[PBEsol] NaPN2 (space group Fd-3m) (remark: doubtful): formation energy = -0.48 eV atom⁻¹
[PBEsol] Sc2TeS (space group P63/mmc), -2.4% biaxial strain in the (0001) plane: volume per atom = 19.6 A^3/atom
[rVV10] Se (space group C2/m): electronic DOS in a window of about ±0.2 eV centered on the Fermi energy = 0.587 states/eV per atom, ⟨v_F⟩ = 6.172 10⁵ m/s
[HSE06] TiPtAg (space group P4/nmm): volume per atom = 16.3 A^3/atom
[r²SCAN] CsRbHgGeSe4 (space group I222): static dielectric constant = 10.0
[HSE06] In3Ga2AsSb4 (space group Imm2) (remark: doubtful: the gap is so narrow that the bands may be inverted): conduction-band effective mass = 0.02 m0
[r²SCAN] intermetallic CoAgSn4 (space group P4/mmm), cell parameters taken from CoCuSn4: electronic DOS in a window of about ±0.2 eV centered on the Fermi energy = 0.391 states/eV per atom
[PBEsol] CdP2O6 (space group P-31m): lowest zone-center optical phonon frequency (negative if imaginary) = 140.7 cm⁻¹, mean high-frequency relative permittivity = 3.605, direction-averaged n(0) = 1.899, optical birefringence (extraordinary minus ordinary) = -0.045